Simulation summary

Crystal; Symmetry; Functional; Remark; Result
ScAuC; P63mc; PET-MAD-S 1.6 (machine-learned potential); without LO-TO splitting; highest zone-center phonon 461 cm⁻¹
Ga2Al2SbPAs2; C2; PBE0@PBE; -; computed band gap 2.08 eV